Computed values

Within PBEsol, a two-dimensional structure of palladium tantalum niobium sulfide PdTaNbS6 (+2% equibiaxial in-plane strain) is found to have an avg. NN distance rNN of 2.404 Å, a thickness between the outermost atoms of 3.580 Å, a shortest bond length from Pd to its first coordination sphere of 2.331 Å and a longest Pd–neighbour distance in the first coordination sphere of 2.352 Å.
Ru3Co2NiAl6 intermetallic (No. 65) (cell parameters taken from Ru3NiPt2Al6) was studied in r2SCAN, where its avg. NN distance rNN equals 2.577 Å and its avg. NN distance at the Co site (14 neighbors) equals 2.758 Å.
SnSO5 (No. 62) (cell parameters taken from TiSO5) was studied in PBE, where its avg. NN distance rNN equals 1.587 Å and its avg. NN distance at the Sn site (6 neighbors) equals 2.029 Å.
WRhCo2 intermetallic (No. 123) (cell parameters taken from TaRhCo2) was studied in PBE, where its avg. NN distance rNN equals 2.631 Å and its avg. NN distance at the W site (12 neighbors) equals 2.638 Å.
MnFeB8 (P2/m) (+1.5% shear strain between [100] and [010]) was studied in PBE, where its avg. NN distance rNN equals 1.768 Å, its shortest bond length from B to its first coordination sphere equals 1.706 Å and its longest B–neighbour distance in the first coordination sphere equals 2.151 Å.
Within PBEsol, ordered Mg0.25Cd0.75S0.5Se0.5 (No. 156) (cell parameters taken from MgZn3S2Se2) is found to have an avg. NN distance rNN of 2.393 Å and an avg. NN distance at the Cd site (4 neighbors) of 2.447 Å.
Zr3Fe4Sb2 (P-62m) (+4.5% uniaxial strain along [11-20], other dimensions held) was studied in PBEsol, where its avg. NN distance rNN equals 2.494 Å and its longest Fe–neighbour distance in the first coordination sphere equals 2.944 Å.
Nb2Co3Ag (R-3m) (-1.5% uniaxial strain along [1-100], other dimensions held) was studied in PBE, where its avg. NN distance rNN equals 2.550 Å, its shortest bond length from Nb to its first coordination sphere equals 2.795 Å and its longest Nb–neighbour distance in the first coordination sphere equals 3.089 Å.
Within PBE, Ti6AlSiC4 (No. 187) (uniaxial strain ∥ [11-20]: -3%, transverse dimensions constant) is found to have an avg. NN distance rNN of 2.195 Å, a shortest bond length from C to its first coordination sphere of 2.054 Å and a longest C–neighbour distance in the first coordination sphere of 2.202 Å.
TiGeO4 (No. 216) (cell parameters taken from SnGeO4) was studied in PBE, where its avg. NN distance rNN equals 1.813 Å and its avg. NN distance at the Ti site (4 neighbors) equals 1.858 Å.
A two-dimensional structure of tantalum ditelluride (TaTe2) was studied in PBE, where its avg. NN distance rNN equals 2.809 Å, its thickness between the outermost atoms equals 3.653 Å, its a-axis length equals 3.697 Å and its avg. NN distance at the Te site (3 neighbors) equals 2.809 Å.
FeRh2Ni intermetallic (No. 187) (cell parameters taken from FeCo2Ni) was studied in PBEsol, where its avg. NN distance rNN equals 2.449 Å and its avg. NN distance at the Rh site (12 neighbors) equals 2.464 Å.
Within r2SCAN, Li2W2O7 (P-1) (+2% biaxial strain in the (001) plane, other dimensions held) is found to have an avg. NN distance rNN of 1.843 Å, a shortest bond length from O to its first coordination sphere of 1.743 Å and a longest O–neighbour distance in the first coordination sphere of 2.188 Å.
Within PBEsol, Pb2Cd intermetallic (No. 139) (cell parameters taken from Pb2In) is found to have an avg. NN distance rNN of 3.315 Å and an avg. NN distance at the Cd site (10 neighbors) of 3.375 Å.
Within PBE, a two-dimensional structure of lead tin chloride PbSnCl4 (εxx = +4%, other strain components zero, x ∥ shortest lattice vector) is found to have an avg. NN distance rNN of 2.907 Å, a thickness between the outermost atoms of 2.883 Å, a shortest bond length from Sn to its first coordination sphere of 2.885 Å and a longest Sn–neighbour distance in the first coordination sphere of 2.926 Å.
Within LDA, a two-dimensional structure of germanium phosphide (GeP) (+0.75% equibiaxial in-plane strain) is found to have an avg. NN distance rNN of 2.329 Å, a thickness between the outermost atoms of 4.872 Å, a shortest bond length from Ge to its first coordination sphere of 2.321 Å and a longest Ge–neighbour distance in the first coordination sphere of 2.438 Å.